{"compound": "MgZnO2, Pmc2₁ phase, with 6.25% of Mg replaced by Mo (1.3 × 10^21 cm^-3)", "system": "ordered alloy, periodic array of neutral dopants, at the undoped r2SCAN lattice, site symmetry 1", "method": "r2SCAN meta-GGA", "remark": "not checked against measurements; another form is close in energy, and other methods may prefer it", "mean linear eigenstrain of the cell [%]": 0.348, "lattice strain along a if the cell were freed [%]": 1.240, "lattice strain along b if the cell were freed [%]": 0.339, "eigenstrain along the c axis [%]": -0.535, "doping-induced linear strain coefficient β (ε = βN) [Å³]": 2.63, "calculated lattice-strain contribution to the doping-induced band gap change [eV]": -0.005}
{"compound": "Ge(111) surface with each topmost Ge atom bonded to one H atom", "system": "etch step (*Ge)Ge(OH)3 + HF(g) → *GeH + GeF(OH)3(g) (HF breaking the last Ge-Ge back bond; once the site has reacted with 2 H2O), 1.25 nm² cell", "method": "RPBE//r²SCAN+rVV10", "remark": "r2SCAN+rVV10 missed its lab check on barriers", "barrier height ΔE‡ above the adsorbed pre-reaction complex [eV]": 2.01, "energy of the transition state with respect to the infinitely separated reactants [eV]": 1.71}
{"compound": "bixbyite In2O3", "space_group": "Ia-3", "system": "Ga on In's site next to Si on In's site, charge +1, C1 symmetry, local vibrational mode: the 3rd highest of 4 found about its light atoms", "method": "RPBE at r²SCAN's lattice", "remark": "its lab check passed, but had no case like this", "ω_harm [cm^-1]": 710}
{"compound": "surface reaction IrCl(CO)3_ads → IrCl(CO)2_ads + CO_ads on Ir(111) with a B precoverage of 21.3 × 10¹⁴ atoms/cm²", "system": "1.03 nm² cell", "method": "RPBE//rev-vdW-DF2", "remark": "the barrier may be too high, as the path starts above the reactants' lowest state; the search may have missed a lower arrangement of the layer", "apparent activation barrier, referenced to the gas-phase reactant [eV]": -0.12, "coverage-induced shift of the transition-state energy from its clean-surface value, both relative to the gas phase [eV]": 1.41}
{"compound": "amorphous In-Ga-Zn oxide (In:Ga:Zn = 3:1:1)", "system": "O atom (bonded to 3 In; to 4 In without the defect; 3.31 Å from the defect) at an O vacancy with one H 2.7 Å away (charge -1; as H on metal; the missing O was bonded to 4 In; the metals nearest to the vacant site are In at 1.9 Å, In at 2.3 Å, In at 2.6 Å, In at 2.7 Å and In at 2.8 Å)", "method": "r2SCAN meta-GGA", "remark": "such values missed their lab check; a learned potential made the glass; it may ionize in a larger cell; metals trap two of the electrons, and in HSE06 such forms are almost never as stable as charge +1", "oxygen-17 quadrupolar coupling C_Q [MHz]": 4.04, "electric field gradient asymmetry parameter": 0.75}
{"compound": "Y atom dissolved interstitially in amorphous SiOCN with 11% H content", "system": "Fermi level at mid-gap", "method": "PBEsol on r²SCAN geometries", "remark": "not checked against measurements; the glass is a bond-switching model", "thermodynamically stable charge state [e]": 1}
{"compound": "non-crystalline In–Ga–Zn oxide with [In]:[Ga]:[Zn] = 2:1:3", "system": "O atom (neighbours Zn at 1.93 Å (which has 4 O), Zn at 2.01 Å (3 O), Ga at 2.02 Å (4 O), Zn at 2.02 Å (4 O); 2.64 Å from the defect) at an O vacancy (charge 0; the missing O was bonded to 2 In, 1 Ga and 1 Zn; nearest metals In at 1.7 Å, Zn at 1.9 Å, Ga at 2.1 Å, In at 2.7 Å and Zn at 3.7 Å)", "method": "HSE06 on r²SCAN geometries", "remark": "such values missed their lab check; a learned potential made the glass; the sign means little, as η is near 1", "oxygen-17 quadrupolar coupling C_Q [MHz]": -1.82, "electric field gradient asymmetry parameter": 0.89}
{"compound": "(0001)-oriented wurtzite-phase ZnO, surface-hydroxylated to 5.6 bridging OH groups/nm²", "system": "N atom (in C4H13N2OSn; bonded to 2 C and Sn, and to Zn of the surface) of the adsorbed product of the step O-Sn(NMe2)3* + H2O → O-Sn(NMe2)2(OH)* + HNMe2 (earlier: Sn(NMe2)4 binds at O-H and loses NMe2 as HNMe2), coverage 0.92 per nm²", "method": "HSE06 ΔSCF on r²SCAN+rVV10 geometries", "remark": "its lab check passed, but had no case like this; the slab has an unscreened polarization field; the slab's own field lowers the top's lines by roughly 0.2 eV against the substrate's; the product may have lower forms", "N 1s core-level binding energy (CLBE, from the surface's pre-adsorption vacuum level, aligned to one measured peak) [eV]": 401.44}
{"compound": "a-GaZnO (Ga:Zn = 2:1)", "system": "O atom (bonded to 2 Ga and 1 Zn; 3.21 Å from the defect) at interstitial H (charge +1; as a hydroxyl; nearest metals Ga at 2.4 Å, Ga at 2.4 Å, Ga at 2.6 Å, Ga at 2.9 Å and Ga at 2.9 Å)", "method": "r2SCAN meta-GGA", "remark": "not checked against measurements; a learned potential made the glass; includes a lasting rearrangement of the glass; without the cell's charged background, about 0.2 eV higher per unit of positive charge; with the core hole its sign may differ", "O 1s BE shift (initial state only) vs. mean O BE of the defect-free film [eV]": -0.45, "initial-state oxygen 1s core-electron binding energy minus that of the same atom without the defect [eV]": -0.15}
{"compound": "monolayer of SnS-type PbGeTe2 whose upper sublayer holds Ge and Te and whose lower sublayer holds Pb and Te", "system": "in a form with the polar displacement turned along the zigzag axis, on the polar form's lattice", "method": "GGA-PBEsol", "remark": "not checked against measurements", "energy referenced to the polar state [meV per 4-atom cell]": 29.80}
{"compound": "(2×2)-O/Ru(0001) (0.25 ML, hcp hollow)", "system": "surface Ru atom (bonded to 9 Ru, and to Cl of the adsorbate; 1.2 Å below the adsorbate-free surface's top heavy atom) beside intact adsorbed WOCl4, coverage 0.99 per nm²", "method": "r²SCAN+rVV10", "remark": "at best metastable, as a reacted form is lower", "min. Ru-Ru bond distance [Å]": 2.59, "maximum bond distance r_max(Ru–Ru) [Å]": 2.74, "ruthenium–chlorine bond distance to the adsorbate [Å]": 2.48}
{"compound": "interstitial B near the interface of HfO2/SiO2 on Si(001) (model 2)", "system": "0.0 Å into the amorphous SiO2 from interface 3, the second interface of SiO2 with HfO2, bonded to 2 O at charge +3, bonded to 2 Hf + 1 O at charge -1, Fermi level at the VBM of Si, against α-rhombohedral B", "method": "HSE06 hybrid DFT", "remark": "one site in one model; includes a wider rearrangement of the stack; not converged with the cell's size; its depth differs with its charge; not checked against measurements", "defect formation energy in charge state +3 [eV]": 1.63}